crystal, space group, theory, result
cubic LuS(100)/hexagonal Pr(0001) interface, -, r2SCAN+rVV10, work of separation (WoS) 1.49 J m-2; shortest film–substrate distance 2.85 Å; contact potential Vc -0.966 eV
CsCl-type TbMg(100)/tetragonal Cu2ZnGeSe4(001) interface, -, r2SCAN+rVV10, shortest film–substrate distance 2.68 Å; interfacial dipole shift -1.55 eV
tetragonal Cu5Ag4, "I4/mmm, no. 139", r²SCAN, bulk modulus 126 GPa
orthorhombic Mg2SiO4(010)/apatite Ca5P3O12F(10-11) interface, -, r2SCAN+rVV10, work of separation (WoS) 1.36 J m-2; shortest film–substrate distance 1.96 Å; interfacial dipole shift 0.569 eV